| Crystal | Symmetry | Case | Theory | Remark | Formation enthalpy [eV] |
|---|---|---|---|---|---|
| Cu2MnSiS4 | No. 31 | neutral Si on the Cu site, 32-atom host supercell, chemical potentials taken from the elemental phases | LDA | doubtful: it includes the strain energy of another functional's geometry | 2.3 |
| In3AlN4 | No. 25 | neutral N vacancy (next to 4 In), 32-atom host supercell, chemical potentials taken from the elemental phases | SevenNet-l3i5 (machine-learned potential) | - | 1.7 |
| Ba2Mg3Zn | No. 166 | neutral interstitial H, 24-atom host supercell, chemical potentials taken from the elemental phases | HSE06 | doubtful: it includes the strain energy of another functional's geometry | -0.4 |
| BaPdP | No. 187 | neutral Ba on the Pd site, 24-atom host supercell, chemical potentials taken from the elemental phases | MACE-MPA-0 (machine-learned potential) | - | 2.5 |
| Mo2V2S7Se | No. 156 | neutral Mo vacancy (site 2 of 2), 36-atom host supercell, chemical potentials taken from the elemental phases | r2SCAN+D3(BJ) | - | 6.6 |
| LiAgCl2 | No. 115 | neutral Ag interstitial, 32-atom host supercell, chemical potentials taken from the elemental phases | HSE06 | - | 2.3 |
| Ga7P3As3Sb | No. 8 | neutral As interstitial, 42-atom host supercell, chemical potentials taken from the elemental phases | LDA | doubtful: it includes the strain energy of another functional's geometry | 2.6 |
| InGa3Al2As6 | No. 1 | neutral As vacancy (site 6 of 6), 24-atom host supercell, chemical potentials taken from the elemental phases | HSE06 | doubtful: it includes the strain energy of another functional's geometry | 4.0 |